DFT results

According to HSE, Fe$_{\mathrm{i}}$ in gallium monoarsenide (charge +2, spin 2, about C3v symmetry, nucleus: Fe with 4 As at 2.48 to 2.61 Å and 6 Ga at 2.86 to 3.00 Å, part of the defect and with the most spin) (remark: transition-metal guests' couplings missed their lab check; the orbital term is left out, and may be large) has an isotropic hyperfine constant a of iron-57 of -12.0 MHz and a ⁵⁷Fe dipolar hyperfine parameter A$_{dip}$ (A∥ = A$_{iso}$ + 2A_dip) of -4.43 MHz.
At the RPBE at r2SCAN's lattice level, the v$_{\mathrm{Ti}}$-H$_{\mathrm{i}}$ associate in rutile titanium(IV) oxide (charge -3, Cs symmetry, local vibrational mode: the highest of 2, mainly a stretch of O-H) (remark: the perfect host has unstable modes in r2SCAN) shows a harmonic frequency of 3539 cm⁻¹.
At the HSE06 on r2SCAN geometries level, an O atom (bonded to 4 Zn; 3.53 Å from the defect) at an O vacancy holding one H (charge -1; as H on metal; the missing O was bonded to 1 Ga and 2 Zn; nearest metals Ga at 1.6 Å, Zn at 1.7 Å, Zn at 2.3 Å, Zn at 3.1 Å and Zn at 3.2 Å) in amorphous indium gallium zinc oxide with an atomic ratio of In:Ga:Zn = 1:1:4 (remark: such values missed their lab check; a learned potential made the glass; metals trap two of the electrons, and in HSE06 such forms are almost never as stable as charge +1) shows a ¹⁷O C_Q of 0.71 MHz.
According to r2SCAN on HSE06 geometries, the Si$_{\mathrm{Al}}$-Y$_{\mathrm{Al}}$ associate in corundum (aluminium oxide) (charge 0, spin 1/2, about C3 symmetry, nucleus: Al with 6 O at 1.79 to 2.00 Å, 3.76 Å from the atom with the most spin, mean of 3 alike) (remark: this charge is never the stable one; the isotropic part lacks core polarization) has an isotropic hyperfine parameter a for ²⁷Al of 10.9 MHz and a ²⁷Al dipolar hyperfine coupling b (A$_{∥}$ = a$_{iso}$ + 2b) of 0.92 MHz.
At the rev-vdW-DF2//r2SCAN+rVV10 level, tBuNH2 adsorbed on bare monoclinic HfO2(-111) (coverage 0.76 per nm², intact) shows an adsorption energy E$_{ads}$ (negative = exothermic) of -1.53 eV.
At the LAK ΔSCF on r2SCAN geometries level, an O atom (of a hydroxyl; neighbours Zn at 1.96 Å (which has 4 O), Zn at 2.02 Å (4 O), Zn at 2.27 Å (4 O); H at 0.990 Å; 0.99 Å from the defect) at interstitial H (charge +1; as a hydroxyl; nearest metals Zn at 2.3 Å, Zn at 2.5 Å, Ga at 2.6 Å, Zn at 2.8 Å and Ga at 2.9 Å) in amorphous Ga-Zn mixed oxide with a molar Ga-to-Zn ratio of 1:2 (remark: a learned potential made the glass; includes a lasting rearrangement of the glass; without the cell's charged background, about 0.2 eV higher per unit of positive charge) shows a XPS chemical shift ΔE$_{b}$ of the O 1s level relative to its mean in the defect-free film of 1.05 eV.
At the B3LYP-D4/C-PCM with no outer waters level, [WO(C$_{6}$H$_{4}$O$_{2}$)(OH)(H$_{2}$O)$_{2}$] in water (distorted octahedral, doublet, ligand bound by 2 phenolic O; ligand, in any protonation state: catecholate) shows a bond length r(O-H) at the H bearing the most positive charge of 0.973 Å, a zero-point energy correction of 401.5 kJ/mol and a coordination number of W of 6.
At the rev-vdW-DF2//r2SCAN+rVV10 level, the reaction O-V(NMe2)3* → O-V(NMe2)(NMeCH2)* + HNMe2 (hydrogen transfer between ligands; following O-H* + V(NMe2)4 → O-V(NMe2)3* + HNMe2; the grafted V is bonded to one O of the surface) on OH-terminated α-cristobalite SiO$_{2}$(101), 4.9 single SiOH/nm² (1.63 nm² cell) (remark: not checked against measurements; the reference surface isn't in its lowest form) shows an activation barrier relative to the start of the reaction pathway of 1.61 eV, a reverse reaction barrier relative to the adsorbed product state of 0.83 eV and an overall barrier height, largest energy difference between any state and a later, higher one, counting desorption of 1.70 eV.
At the TASK level, C_O with added H near the a-SiO$_{2}$/a-InGaZnO$_{4}$ interface (1.2 Å into the amorphous SiO2 from interface 1) (remark: one site in one model; the passivant doesn't stay bonded at the defect; includes a wider rearrangement of the stack; an unsure charge correction; the same calculation in HSE06 missed its lab check) shows a (+5/0) charge transition level above the VBM of amorphous InGaZnO$_{4}$ of 1.43 eV.
According to HSE, a vanadium atom occupying a zirconium lattice site in monoclinic zirconium oxide (net spin 0 μB at charge +1 and 1 μB at charge 0) (remark: such values missed their lab check) has an emission linewidth at 0 K for electron capture by the +1 charge state of 0.60 eV.
At the RPBE on rescaled r2SCAN geometries level, a freestanding 1.07-nm-thick (10$\bar{1}$1)-oriented thin film of vanadium disilicide (P6$_{2}$22) (23 atomic layers, both faces Si-terminated and cut 0.60 Å above the next Si layer, 300 K, current along [1-210]) (remark: not checked against measurements; functionals differ widely on its moments) shows a Sharvin conductance per unit width with E$_{F}$ shifted by -0.2 eV of 4.41 G₀/nm, a Sharvin conductance per unit width with E$_{F}$ shifted by -0.1 eV of 3.93 G₀/nm, a Sharvin conductance per unit width with E$_{F}$ shifted by +0.1 eV of 1.96 G₀/nm and a Sharvin conductance per unit width with E$_{F}$ shifted by +0.2 eV of 2.66 G₀/nm.
At the HSE06 on r2SCAN geometries level, an O atom (bonded to 2 In and 1 Zn; 3.42 Å from the defect) at interstitial H (charge -1; as H on metal; nearest metals Zn at 1.7 Å, In at 2.0 Å, In at 2.8 Å, Zn at 3.1 Å and Ga at 3.4 Å) in amorphous In-Ga-Zn oxide (In:Ga:Zn = 1:1:2) (remark: such values missed their lab check; a learned potential made the glass; usually not the lowest form at this charge) shows a ¹⁷O C_Q of -2.58 MHz.
At the RPBE//r2SCAN+rVV10 level, the etch step *InF3 + HF(g) → *InF3-F + H (on 1 O) (HF splitting its H-F bond) on fluorinated bixbyite In2O3(111), with 10.1 F per nm² (at a site with one In that starts bonded to O at 2.09, O at 2.17, O at 2.29, F at 2.11, F at 2.16 and F at 2.24 Å, 1.78 nm² cell) (remark: not checked against measurements; a surface atom is also pulled from its site; the surface has many forms, and lower ones may exist) shows a reaction energy from separated reactants to product of 0.04 eV.
According to HSE, Y$_{\mathrm{Zr}}$ in zircon-type ZrSiO$_{4}$ (charge +1, spin 1, about C1 symmetry, nucleus: O with 1 Si at 1.66 Å and 2 Zr at 2.22 to 2.28 Å, 2.45 Å from the atom with the most spin) has a spin-up minus spin-down p occupation in the atom's PAW sphere of 0.251 electrons.
According to DD-PBE0 on HSE06 geometries, the Ca$_{\mathrm{Ga}}$-Fe$_{\mathrm{Ga}}$ associate in gallium mononitride (charge +1, spin 5/2, about Cs symmetry, nucleus: Ga with 4 N at 1.92 to 1.97 Å, 6.24 Å from the atom with the most spin, mean of 2 alike) (remark: the ground state is unsure) has a ⁶⁹Ga quadrupole coupling constant of 22.2 MHz and a site spin magnetisation (Voronoi-cell integration) of -0.007 electrons.
At the r2SCAN+rVV10//rev-vdW-DF2 level, the reaction Co(iPr-amd)2(g) + 2 SiH3CH3(g) → CoSi2(s) + 2 HiPr-amd(g) + C2H4(g) + 3 H2(g) (HiPr-amd: N,N'-diisopropylacetamidine, iPr-amd: N,N'-diisopropylacetamidinate) (remark: this method missed its lab check, putting depositions too far uphill) shows an electronic reaction energy ΔE$_{r}$ of -0.90 eV, a Gibbs free energy of reaction at 200 °C and 1 bar partial pressure of each gas of -2.80 eV, a Gibbs free energy of reaction at 300 °C and 1 bar partial pressure of each gas of -3.17 eV and a Gibbs free energy of reaction at 400 °C and 1 bar partial pressure of each gas of -3.55 eV.
At the r²SCAN level, an O atom (bonded to 1 In and 2 Ga at 1.84 to 2.20 Å) in amorphous indium gallium zinc oxide with an atomic ratio of In:Ga:Zn = 1:4:1 (defect-free, quenched sample 7) (remark: such values missed their lab check; a learned potential made the glass) shows a ¹⁷O C_Q of 5.33 MHz and an EFG asymmetry parameter η of 0.30.
At the r2SCAN+rVV10 level, Zn,O-codoped wurtzite Al$_{0.67}$Sc$_{0.33}$N with 8.33% of the cation sites occupied by Zn and 8.33% of the anion sites by O (stress-free, one quasi-random Al28Sc16Zn4N44O4 cell, uniform polarization reversal through the layered hexagonal structure) shows a volume per cation at the transition state of 22.17 Å^3, a lattice parameter ratio c/a of the transition-state structure of 1.286 and a calculated band gap E$_{g}$ (at the transition state) of 2.03 eV.
At the r2SCAN+rVV10 level, the removal of one surface atom as In(g) on O-covered InP(110) at a coverage of 4.1 O atoms/nm², starting from the clean surface (1.47 nm² cell) (remark: not checked against measurements; a rebuilt layer, which a real surface needn't reach; an upper bound) shows an energy required for removal at the least strongly held site found, any ligands being taken from the surface of 3.35 eV.
At the harmonic transition-state theory on RPBE//rev-vdW-DF2 level, the reaction CH4* → CH3* + H* on Si-terminated PtSi(011) (axes b < a < c) precovered with 3.8 CH3 per nm² (1.58 nm² cell) shows a decadic logarithm of the forward rate coefficient in s⁻¹ at 200 °C of -5.8, a decadic logarithm of the forward rate coefficient in s⁻¹ at 300 °C of -3.1, a decadic logarithm of the forward rate coefficient in s⁻¹ at 400 °C of -1.1, a lg(k$_{rev}$/s⁻¹) at 300 °C, site-normalised, unit coverages of -7.9 and a log10 of the probability of reaction per impinging gas molecule at 300 °C, provided the layer does not block it of -16.5.
At the r2SCAN-D4/SMD//B3LYP-D4 level, the aqueous cleavage of the Ge-O bond of Ge(OH)3-OSiH3 (a cluster model of SiGe's oxide) by H3PO4 (1 further explicit water, etchant at 1 mol/L, associative path) (remark: this method missed its lab check) shows an effective activation Gibbs energy at 25 °C (maximum rise above the lowest preceding minimum, reactants included) of 34.8 kJ/mol and a log10 k (Eyring, per bond, k in s⁻¹, 25 °C, 1 M etchant) of 6.7.
At the r2SCAN+rVV10//rev-vdW-DF2 level, solid Co(C13H19N2)2 (C13H19N2 has SMILES CC(C)N=c1cccccc1[N-]C(C)C) (molecular crystal, space group P-1, 2 formula units per primitive cell) (remark: the same calculation in rev-vdW-DF2 missed its lab check on differences between like compounds) shows an electronic sublimation energy (no vibrational corrections) of 168.5 kJ/mol and a heat of sublimation at 298 K (approximated as static energy − 2RT) of 163.5 kJ/mol.
According to ωB97M-V/C-PCM//B3LYP-D4, the Ge(OH)$_{3}$-OSiH$_{3}$ + HF$_{2}$⁻ reaction (aqueous, Ge-O cleavage, SiGe oxide cluster model) (1 further explicit water, etchant at 1 mol/L, associative path) (remark: this method missed its lab check; the change with temperature is unreliable; with so few waters the barrier may be far off) has a log10 k (Eyring, per bond, k in s⁻¹, 80 °C, 1 M etchant) of 8.4.
At the HSE06 on r2SCAN geometries level, Sc interstitial in a-Si$_{2}$N$_{2}$O (charge +2, Fermi level at mid-gap, mean over cells' lowest sites) (remark: not checked against measurements; a learned potential made the glass; charge or spin leaves the guest in some cells; the guest binds to a flaw of the glass in some cells; the glass settled further in some cells) shows an insertion energy relative to an isolated Sc atom of -3.76 eV.
At the HSE06 on r2SCAN geometries level, a Ga atom (neighbours O at 1.84, 1.88 and 1.92 Å; H at 1.55 Å; nearest metal In at 3.02 Å; 1.55 Å from the defect) at interstitial H (charge -1; as H on metal; nearest metals Ga at 1.5 Å, In at 2.3 Å, Ga at 3.2 Å, In at 3.3 Å and Ga at 3.3 Å) in amorphous In-Ga mixed oxide with a molar In-to-Ga ratio of 1:1 (remark: such values missed their lab check; a learned potential made the glass; usually not the lowest form at this charge) shows a C_Q(⁷¹Ga) of -30.3 MHz and an EFG asymmetry parameter η of 0.59.
According to r²SCAN, an O atom (bonded to 3 In and 1 Zn; 2.34 Å from the defect) at an O vacancy (charge 0; the missing O was bonded to 3 In and 1 Zn; nearest metals Zn at 1.8 Å, In at 1.8 Å, In at 2.5 Å, In at 2.7 Å and Zn at 3.8 Å) in amorphous In-Zn mixed oxide with a molar In-to-Zn ratio of 2:1 (remark: such values missed their lab check; a learned potential made the glass) has a ¹⁷O C_Q of -2.23 MHz and an EFG asymmetry parameter η of 0.68.
According to DD-r2SCAN, Cu$_{\mathrm{Y}}$ in cubic yttrium(III) oxide (Ia$\bar{3}$) (on the Y site with 6 O neighbours at a mean 2.28 Å, net spin 1 μB at charge +1 and 2 μB at charge 0, in a metastable form at charge +1) (remark: may be a broken-symmetry spin state; the carrier changes its orbital on the way; the host also self-traps holes; from an extrapolated curve; such barriers missed their lab check, and real ones can be far lower) has a classical hole capture barrier at charge 0 from the configuration coordinate diagram of 0.00 eV.
At the r2SCAN ΔSCF on r2SCAN+rVV10 geometries level, a C atom (bonded to 3 H and C; one of 4 alike) of intact adsorbed Hf(NEtMe)4 on bare W(110) surface (coverage 0.67 per nm²) (remark: not checked against measurements) shows an initial-state part of the C 1s shift (relative to C bonded to 3 H and C in gaseous Hf(NEtMe)4, after adding the adsorbate-free surface's work function) of 1.83 eV.
According to transition-state theory on r2SCAN+rVV10, the reaction Si-H* + Ti(OMe)4 → Si-Ti(OMe)3* + MeOH (ligand exchange on a hydrogen-ended surface) on H/Si(100)-(2×1) with one H at each end of every dimer (1.18 nm² cell) (remark: not checked against measurements) has a base-10 logarithm of the forward reaction rate constant (s⁻¹) from the adsorbed complex at 100 °C of -3.7, a base-10 logarithm of the forward reaction rate constant (s⁻¹) from the adsorbed complex at 200 °C of -0.2, a base-10 logarithm of the forward reaction rate constant (s⁻¹) from the adsorbed complex at 300 °C of 2.0 and a base-10 logarithm of the forward reaction rate constant (s⁻¹) from the adsorbed complex at 400 °C of 3.6.
At the r2SCAN+rVV10 level, a regular Si-O bond near the interface of SiO2 on Si(001) (0.7 Å into the amorphous SiO2 from interface 1, total charge 0, reaction: among the atoms of Si-O + HF, a step that breaks F-H and forms Si-F and O-H) (remark: one path at one site in one model; the reactants have a lower arrangement; not checked against measurements) shows an initial-state energy relative to the isolated neutral site and gas-phase HF of -0.21 eV.
According to r2SCAN+rVV10, a rearranged form of bare C54-TiSi2(001), after adsorbing 23.0 F per nm² (1.57 nm² cell) (remark: a rebuilt layer, which a real surface needn't reach; r2SCAN+rVV10's magnetism here may be an artefact) has a mean Bader charge on the unmodified surface, lifted Si bonded to 3 added F of -0.56 e, a mean interatomic distance r(Si–Si) in the intact back bonds before the surface is modified, for a lifted surface Si that goes on to bind 3 added F of 2.591 Å and an average length of the intact Si–Si back bonds after surface modification, for a lifted surface Si bonded to 3 added F of 2.306 Å.
At the BEEF-vdW on rev-vdW-DF2 geometries level, an ordered monolayer of the phosphonic acid C10H6F17O3P (R-PO(OH)2 → RPO3* + H2, R = 1H,1H,2H,2H-perfluorodecyl) on clean platinum (111) surface (remark: not checked against measurements; a small difference, which magnifies errors) shows a grafting energy per additional molecule between grafting densities of 2.50 and 3.00 nm⁻² (negative = favourable) of -0.1 eV and a grafting energy per additional molecule between grafting densities of 3.00 and 3.75 nm⁻² (negative = favourable) of 0.2 eV.